DFT results

[PBEsol+DMFT] rhombohedral Cr4 La1 Se8 [R-3m, No. 166], neutral H in an interstitial position (H_i), 26-atom cell: maximum long-time d-shell magnetic moment in the paramagnetic phase = 3.128 μ_B, largest instantaneous d-shell moment m_inst = 3.361 μ_B
[PBEsol+DMFT] trigonal Ba1 Mn1 O6 W1 [P312, No. 149], (11-20) surface plane, 10.2 Å film: maximum long-time d-shell magnetic moment in the paramagnetic phase = 2.944 μ_B, largest instantaneous d-shell moment m_inst = 3.136 μ_B
[PBEsol+DMFT] tetragonal Cu3 Ni4 [I4/mmm, No. 139]: maximum long-time d-shell magnetic moment in the paramagnetic phase = 0.287 μ_B, largest instantaneous d-shell moment m_inst = 1.013 μ_B, QP mass enhancement = 2.109
[PBEsol+DMFT] cubic CrN, Ru substituting for Cr (Ru_Cr), 1 in 16 (remark: not the ground state): maximum long-time d-shell magnetic moment in the paramagnetic phase = 2.768 μ_B, largest instantaneous d-shell moment m_inst = 2.995 μ_B
[PBEsol+DMFT] monoclinic Ga1 Ni3 Pt4 [C2/m, No. 12]: maximum long-time d-shell magnetic moment in the paramagnetic phase = 0.373 μ_B, largest instantaneous d-shell moment m_inst = 1.061 μ_B
[PBEsol+DMFT] CoCr2Te4, (001) film, about 12 Å thick (on the ordered crystal's own axes): maximum long-time d-shell magnetic moment in the paramagnetic phase = 3.957 μ_B, largest instantaneous d-shell moment m_inst = 4.099 μ_B
[PBEsol+DMFT] tetragonal Pt1 Rh2 Sc1 [P4/mmm, No. 123], Ag substituting for Rh (Ag_Rh), 12.5% Ag: maximum long-time d-shell magnetic moment in the paramagnetic phase = 0.148 μ_B, largest instantaneous d-shell moment m_inst = 1.241 μ_B
[PBEsol+DMFT] monoclinic Fe2 Ni1 Se4 [C2/m, No. 12]: maximum long-time d-shell magnetic moment in the paramagnetic phase = 2.032 μ_B, largest instantaneous d-shell moment m_inst = 2.507 μ_B
[PBEsol+DMFT] tetragonal Al1 Fe3 [P4/mmm, No. 123], Mn substituting for Fe (Mn_Fe) (next to 2 Al and 12 Fe), 1 in 24: maximum long-time d-shell magnetic moment in the paramagnetic phase = 2.868 μ_B, largest instantaneous d-shell moment m_inst = 3.206 μ_B
[PBEsol+DMFT] tetragonal Co1 In1 Sn1 [P4/mbm, No. 127]: maximum long-time d-shell magnetic moment in the paramagnetic phase = 0.203 μ_B, largest instantaneous d-shell moment m_inst = 1.400 μ_B, QP mass enhancement = 1.363
[PBEsol+DMFT] Ti4CuAg5 [Amm2]: maximum long-time d-shell magnetic moment in the paramagnetic phase = 0.649 μ_B, largest instantaneous d-shell moment m_inst = 1.787 μ_B, QP mass enhancement = 1.589
[PBEsol+DMFT] tetragonal F1 La1 P1 Rh1 [P4/nmm, No. 129], (100) surface plane, 7.8 Å film: maximum long-time d-shell magnetic moment in the paramagnetic phase = 0.072 μ_B, largest instantaneous d-shell moment m_inst = 1.204 μ_B, QP mass enhancement = 1.052
[PBEsol+DMFT] Ni3Ge2 [R-3m], (0001) surface, 18.3 Å film: maximum long-time d-shell magnetic moment in the paramagnetic phase = 0.081 μ_B, largest instantaneous d-shell moment m_inst = 1.004 μ_B, QP mass enhancement = 1.321
[PBEsol+DMFT] orthorhombic Co8 Mo1 Ta1 Ti2 [Pmm2, No. 25], Mg substituting for Ti (Mg_Ti) (next to 12 Co, 2 Ta and 2 Ti), 1 in 4: maximum long-time d-shell magnetic moment in the paramagnetic phase = 0.413 μ_B, largest instantaneous d-shell moment m_inst = 1.824 μ_B
[PBEsol+DMFT] hexagonal Co1 Cr1 Ge1 [P6_3/mmc, No. 194], Ga substituting for Ge (Ga_Ge), 1 in 12: maximum long-time d-shell magnetic moment in the paramagnetic phase = 2.204 μ_B, largest instantaneous d-shell moment m_inst = 2.817 μ_B
[PBEsol+DMFT] Ti2PdCu2Zn2 [R-3m], (10-11) surface, 7.2 Å film: maximum long-time d-shell magnetic moment in the paramagnetic phase = 0.401 μ_B, largest instantaneous d-shell moment m_inst = 1.761 μ_B, QP mass enhancement = 1.274